Simulation summary

Q: What does DFT-PBE give for WMo (Cmme) (at 3 GPa)?
A: The D(E) averaged from about 0.2 eV below to about 0.2 eV above EF is 0.547 states/eV per atom and the avg. Fermi velocity vF is 7.437 10⁵ m/s.